Simulation summary

| formula | system | functional | remark | overall ΔE per removed atom [eV] |
|---|---|---|---|---|
| α-AlF3(11-20) | reaction Al* + 3 F* + Sn(acac)2(g) → Al vacancy + AlF2(acac)(g) + SnF(acac)(g) at a top Al atom (originally bonded to 5 F), 1.39 nm² cell | HSE06-D3(BJ)//r2SCAN+rVV10 | r2SCAN+rVV10 missed its lab check on which materials etch | 2.49 |
| fluorinated β-Ga$_2$O$_3$(010) with 11.6 F/nm² | reaction Ga* + 3 F* + 3 SiCl4(g) → Ga vacancy + GaCl3(g) + 3 SiFCl3(g) at a top Ga atom (originally bonded to 3 F and 2 O), in-plane supercell area: 1.37 nm2 | ωB97M-V//r2SCAN+rVV10 | r2SCAN+rVV10 missed its lab check on which materials etch; the surface is metastable, as it has a lower form | 2.15 |